Calculated properties

crystal, space group, system, method, remark, result
AgBaSi, -, "(11-20)-cut slab, thickness: approx. 11 Å, indexing: ordered cell, substitution: Cu for outermost Ag", HSE, -, E_vac − EF 3.04 eV
IrV2C, "P63/mmc, #194", "neutral O_i center, 32-atom supercell, referenced to the pure elements", GGA-PBEsol, doubtful, energy of formation 0.55 eV
Al3Ga3In2P8, "Pm, #6", "Ti_Al center (site 2 of 3), 1 in every 6 substituted", GGA-PBEsol, -, net spin magnetic moment per cell 1 Bohr magnetons; maximum local spin moment 0.663 Bohr magnetons
MgScGa, Pnma, "(001) surface, 12.4 Å film", BEEF-vdW, -, electronic density of states near the Fermi level (within about 0.2 eV) 0.884 states/eV per atom
Pd3NiSn6, P21/c, "neutral Sn vacancy (next to 1 Ni, 4 Pd and 4 Sn), 40-atom cell, from the pure elements", HSE, doubtful: it includes the strain energy of another functional's geometry, energy of formation 1.35 eV
CoScCs2Br6, "P-3m1, #164", -, r²SCAN, -, lattice parameter a 7.716 Å; c 6.205 Å; crystal density 4.407 g/cc; average nearest-neighbor distance 2.889 Å; minimum nearest-neighbour distance 2.647 Å
Sn2VS6, "R-3, #148", "two-dimensional structure, N = 2 layers", PBEsol+DMFT, -, theoretical bandgap 0.00 eV
Ga4PdSc, "P21/m, #11", "neutral Pd_Ga center (6-fold site), 24-atom supercell, referenced to the pure elements", PET-MAD-S 1.6 (machine-learned potential), -, energy of formation -1.08 eV